With SevenNet-0 (machine-learned potential), we obtain for CoAuAgSn$_{2}$ (P3m1) (remark: doubtful: it relaxed to a cell whose proportions differ from the given one's by over 8%; without LO-TO splitting) a highest zone-center phonon of 165 cm-1.

With SevenNet-0 (machine-learned potential), we obtain for LaY$_{4}$P$_{5}$ (Immm) (remark: without LO-TO splitting) a highest zone-center phonon of 297 cm-1.

Calculations on La$_{4}$AsTe$_{3}$ (R-3m) with GGA-PBEsol (remark: without LO-TO splitting) yield a highest zone-center phonon of 172 cm-1.

Calculations on Pd$_{2}$Au$_{8}$Ag (C2/m) with EAM (force field) (remark: without LO-TO splitting) yield a highest zone-center phonon of 147 cm-1.

With PET-OMat-S (machine-learned potential), we obtain for SrMgZn$_{2}$Ge$_{2}$ (P-3m1) (remark: without LO-TO splitting) a highest zone-center phonon of 209 cm-1.

With GGA-PBEsol, we obtain for SrGa2Al (Pnma) (remark: without LO-TO splitting) a highest zone-center phonon of 293 cm-1.

With PET-OMat-S (machine-learned potential), we obtain for Si3Ge2Sn (Cm) (remark: without LO-TO splitting) a highest zone-center phonon of 456 cm-1.

Calculations on NaLiZnTe$_{2}$ (P3m1) with PET-MAD-S 1.6 (machine-learned potential) (remark: without LO-TO splitting) yield a highest zone-center phonon of 340 cm-1.

Calculations on CsMo$_{3}$Te$_{3}$ (P6$_{3}$/m) with GGA-PBEsol (remark: without LO-TO splitting) yield a highest zone-center phonon of 272 cm-1.

With SevenNet-0 (machine-learned potential), we obtain for InCuGa$_{2}$O$_{4}$ (P-6m2) (remark: without LO-TO splitting) a highest zone-center phonon of 675 cm-1.

Calculations on La$_{3}$Pd$_{2}$Sn$_{4}$ (C2/m) with GGA-PBEsol (remark: without LO-TO splitting) yield a highest zone-center phonon of 181 cm-1.

With GGA-PBEsol, we obtain for LaAgCu (C2/m) (remark: without LO-TO splitting) a highest zone-center phonon of 182 cm-1.